DFT results

According to r²SCAN on r²SCAN+rVV10 geometries, a surface Hf atom (bonded to 6 O, and to O of the adsorbate; 1.8 Å below the adsorbate-free surface's top heavy atom) beside intact adsorbed H2O2 on hydroxylated monoclinic HfO2(-111), with 2.3 terminal OH and 2.3 bridging OH per nm² (coverage 0.76 per nm²) has a Bader charge of Hf (ground state) of 2.66 e and a Bader charge of Hf (with the core hole, counting its charge) of 2.80 e.